LAK on r2SCAN geometries run on BP (space group F-43m) doped with Si to 1.3×10²¹ cm⁻³ (3.12% substitution of P), regularly spaced neutral dopants, constrained to the pristine r2SCAN cell, no SO coupling (remark: the same calculation in HSE06 missed its lab check) finished: hole effective mass from the plasma frequency = 0.434 m0, unscreened plasma energy ħω_p = 2.06 eV
TASK on r2SCAN geometries run on cubic BN (F-43m) with Be on 1.56% of the B sites (1.3×10²¹ cm⁻³), periodic array of neutral dopants, at the undoped r2SCAN lattice, no spin-orbit coupling (remark: the same calculation in HSE06 missed its lab check) finished: hole effective mass from the plasma frequency = 0.727 m0, unscreened plasma energy ħω_p = 1.59 eV